With r²SCAN ΔSCF on r²SCAN+rVV10 geometries, we obtain for a Cl atom (bonded to Hf, and to Zn of the surface; one of 4 alike) of intact adsorbed HfCl4 on unfunctionalized (10-10) face of ZnO in the wurtzite structure (coverage 0.75 × 10¹⁴ cm⁻²) (remark: not checked against measurements) a core-level Cl 2p3/2 binding-energy shift (relative to Cl bonded to Hf in gaseous HfCl4) of -1.80 eV, an initial-state part of the Cl 2p3/2 shift (relative to Cl bonded to Hf in gaseous HfCl4) of -0.46 eV and a final-state (screening) part of the Cl 2p3/2 shift (relative to Cl bonded to Hf in gaseous HfCl4) of -1.34 eV.